First-principles data

compound & system & method & Bader charge of Li [e] & Hirshfeld moment of Li [μB] & net spin moment [μB] & shortest Li-N distance [Å] & shortest Li-B distance [Å] \\
\hline
one Li atom on freestanding single-layer h-BN with an isolated N monovacancy & where it lands from below & r2SCAN+rVV10 & 0.89 & 0.00 & 0 & 2.15 & 2.19 \\